First-principles data

Ta2Ge [I4/mcm], (110) surface, ending in 2 Ta over Ta and, on the other side, ending in Ta over 2 Ge by DFT-r2SCAN => surface energy γ̄ (mean of top and bottom surfaces) 2.63 J m-2, azimuthally averaged mean surface stress (tensile > 0) 1.5 N/m
pentlandite-type Co8RhS8 (111) surface, top layer Rh, then Co and, on the other side, top layer Co, then 4 S by DFT-r2SCAN => surface energy γ̄ (mean of top and bottom surfaces) 1.16 J m-2, azimuthally averaged mean surface stress (tensile > 0) -1.2 N/m
CuIrSiS4 [Imma], (101) surface, ending in Si over Cu and, on the other side, ending in Cu over 3 S by DFT-r2SCAN => surface energy γ̄ (mean of top and bottom surfaces) 0.87 J m-2, azimuthally averaged mean surface stress (tensile > 0) -0.2 N/m
Eu2Rh5B4 [Fmmm], (010) surface, ending in Eu2Rh over 2 B and, on the other side, ending in 2 B over 4 Rh by DFT-r2SCAN => surface energy γ̄ (mean of top and bottom surfaces) 1.71 J m-2, azimuthally averaged mean surface stress (tensile > 0) 0.4 N/m
hexagonal B4 Co11 Tb3 (10-11) surface [P6/mmm], top layer Co, then TbCo3B and, on the other side, top layer TbCo3B, then Co by DFT-r2SCAN => surface energy γ̄ (mean of top and bottom surfaces) 2.32 J m-2, azimuthally averaged mean surface stress (tensile > 0) 1.1 N/m
cubic Bi2 Pd3 S2 (211) surface [I2_13], top layer Pd, then S, Bi and Pd and, on the other side, top layer S, then PdBi, Pd, Pd and Pd by DFT-r2SCAN => surface energy γ̄ (mean of top and bottom surfaces) 0.69 J m-2, azimuthally averaged mean surface stress (tensile > 0) 0.6 N/m
tetragonal Bi1 Mn1 O6 Sn1 (210) surface [P4_2nm], top layer O, then O, O (out of BiMnSnO2) and BiMnSn and, on the other side, top layer 4 O, then O, BiMnSnO (out of BiMnSnO2) and 3 O by DFT-r2SCAN => surface energy γ̄ (mean of top and bottom surfaces) 0.85 J m-2, azimuthally averaged mean surface stress (tensile > 0) 1.1 N/m
Cu3Au-type TaIr3 (110) surface, top layer TaIr, then 2 Ir and, on the other side, top layer 2 Ir, then TaIr by DFT-r2SCAN => surface energy γ̄ (mean of top and bottom surfaces) 3.41 J m-2, azimuthally averaged mean surface stress (tensile > 0) 2.2 N/m